{"formula": "VNi4Zn", "sg": "No. 12", "xc": "r2SCAN", "mean net atomic charge of V from Bader analysis [e]": 0.98, "mean net atomic charge of Ni from Bader analysis [e]": -0.31, "mean net atomic charge of Zn from Bader analysis [e]": 0.26}
{"formula": "YFe6Sn6", "sg": "No. 191", "xc": "r2SCAN", "mean net atomic charge of Y from Bader analysis [e]": 1.52, "mean net atomic charge of Fe from Bader analysis [e]": 0.01, "mean net atomic charge of Sn from Bader analysis [e]": -0.26}
{"formula": "KNp2S4", "sg": "No. 10", "xc": "r2SCAN+rVV10", "mean net atomic charge of K from Bader analysis [e]": 0.83, "mean net atomic charge of Np from Bader analysis [e]": 1.97, "mean net atomic charge of S from Bader analysis [e]": -1.19}
{"formula": "Ba8Bi5I", "sg": "No. 82", "xc": "r2SCAN+rVV10", "mean net atomic charge of Ba from Bader analysis [e]": 1.25, "mean net atomic charge of Bi from Bader analysis [e]": -1.82, "mean net atomic charge of I from Bader analysis [e]": -0.88}